DFT results

Within PET-MAD-S 1.6+D3(BJ) (machine-learned potential), LaY3TeSe3At4 (Cm) (remark: doubtful: the cells may differ in a second way, such as a distortion that only some of them made, so their differences needn't come from the stated change) is found to have a highest phonon frequency at q = 0 for the cell used in the calculation of 215.7 cm^-1.